1. CuAgCl2 (space group P-4m2): revPBE (remark: doubtful: the cell and its end members may not have kept one structure) energy relative to the composition-weighted average of CuCl and AgCl in their F-43m forms 7.502 meV/atom